Computed values

Calculations on WMn₂Si in Ama2 with MACE-MPA-0 (machine-learned potential) yield a bulk modulus of 204 GPa.
Calculations on Cd2Hg2S3Te in Pm with PET-MAD-S 1.6 (machine-learned potential) yield a bulk modulus of 51 GPa.
With PET-OMAD-S (machine-learned potential), we obtain for SnHfScN in P3̄m1 a bulk modulus of 125 GPa.
With Stillinger-Weber (force field), we obtain for ordered HgSe₀.₂₅Te₀.₇₅ in I4̄2m a bulk modulus of 44 GPa.
With r²SCAN, we obtain for TiWTa₂ in F4̄3m a bulk modulus of 202 GPa.
Calculations on Ru₂MoV₃ in P4/mmm with PET-OMAD-S (machine-learned potential) yield a bulk modulus of 240 GPa.
Calculations on NiCo₃GeSi₃ in R3 with PET-OMat-S (machine-learned potential) yield a bulk modulus of 190 GPa.
With MACE-MPA-0 (machine-learned potential), we obtain for ScYAs₂O₈ in I4̄m2 a bulk modulus of 133 GPa.
With HSE, we obtain for SrMn2F6 in P-31m a bulk modulus of 64 GPa.
Calculations on Au₄MnTi in C2/m with HSE yield a bulk modulus of 141 GPa.
Calculations on Cr₇Mo in I4/mmm with PET-OMat-S (machine-learned potential) yield a bulk modulus of 209 GPa.
With GGA-PBEsol, we obtain for Sb₄AlNAs₄ in I4̄ a bulk modulus of 46 GPa.
Calculations on W₂Y₂S₉ in P1̄ with PET-OMAD-S (machine-learned potential) yield a bulk modulus of 45 GPa.
Calculations on MgCdHgSe3 in Cm with PET-MAD-S 1.6+D3(BJ) (machine-learned potential) yield a bulk modulus of 49 GPa.
Calculations on ordered In₀.₇₅Al₀.₂₅P₀.₇₅Sb₀.₂₅ in Cm with GGA-PBEsol yield a bulk modulus of 62 GPa.
Calculations on CdK₂FCl₃ in Immm with HSE yield a bulk modulus of 27 GPa.